Simulation summary

According to HSE06, a (100) surface slab of MnGe$_{4}$Se$_{5}$ (thickness t ≈ 9 Å) has a computed band-gap energy of 1.31 eV. According to HSE06, lithium on the silver site (LiAg) in Au$_{2}$Ag [No. 139] (1-in-9 replacement) has a substitution energy of -0.97 eV.